DFT results

| formula | symmetry | theory | bulk modulus [GPa] |
|---|---|---|---|
| ordered Mg0.5Hg0.5Te | I-42d, #122 | r²SCAN+rVV10 | 41 |
| In3Mg | Pm-3m, #221 | r2SCAN | 46 |
| Cu2NaS2 | P-3m1, #164 | r2SCAN | 60 |
| Gd3ONSe2 | C2/m, #12 | r2SCAN | 75 |
| Y4Pd3Si | Pmm2 | r²SCAN+rVV10 | 91 |
| V2Ti2SiC3 | P6_3/mmc, #194 | r2SCAN | 229 |
| Fe14VGe | Cmmm, #65 | r2SCAN | 161 |
| Zr4SiC3 | P63/mmc | LDA | 198 |